DFT results

PBE predicts that Zr3Pt4Si4 (space group Immm) has an energy of formation of -1.03 eV per atom. r2SCAN, harmonic gives rhombohedral La₂Al₃I₁₂Br₃ (space group R32, #155) a lowest optical phonon at Γ (negative if imaginary) by r2SCAN of 18 cm⁻¹, a highest phonon at Γ without the LO shift by r2SCAN of 366 cm⁻¹ and a top of the phonon spectrum by r2SCAN of 381 cm⁻¹.